Task: estimate the PET-MAD-S 1.6 (machine-learned potential) result for GeSi₃ [P3m1].
Answer: shear modulus (Hill average) 53.30 GPa, Young's modulus (Hill average) 131.9 GPa, elastic constant C11 160.7 GPa, elastic constant C12 53.54 GPa, elastic constant C13 34.39 GPa and elastic constant C33 189.1 GPa